{"formula": "Nb4AlGeC2", "sg": "No. 187", "case": "(11-20) surface plane, 6.3 Å thick", "xc": "GGA-PBEsol", "workfunction [eV]": 3.83}
{"formula": "Ru3Al2B2", "sg": "No. 65", "case": "(100) surface plane, 4.5 Å thick", "xc": "GGA-PBEsol", "workfunction [eV]": 4.62}
{"formula": "pyrite LiO2", "case": "(001) surface plane, 4.8 Å thick", "xc": "r²SCAN+D4", "workfunction [eV]": 5.60}
{"formula": "Co2Ni8Zn", "sg": "No. 12", "case": "(001) surface plane, 10.6 Å thick", "xc": "GGA-PBEsol", "workfunction [eV]": 4.66}
{"formula": "Co5Pd", "sg": "No. 164", "case": "(10-10) surface plane, 13.1 Å thick", "xc": "HSE", "remark": "doubtful: the run may have ended in a false, metastable or unconverged electronic or spin state", "workfunction [eV]": 4.21}
{"formula": "ordered Hf0.5Zr0.5Zn2", "sg": "No. 71", "case": "(100) surface plane, 6.4 Å thick", "xc": "HSE", "workfunction [eV]": 4.40}
{"formula": "IrRh2In4", "case": "slab model of the (10-11) surface, thickness t ≈ 8 Å (ordered-cell indices)", "xc": "r²SCAN", "workfunction [eV]": 4.13}
{"formula": "TaCo4Al3", "sg": "No. 139", "case": "(100) surface plane, 10.2 Å thick", "xc": "r²SCAN", "workfunction [eV]": 4.70}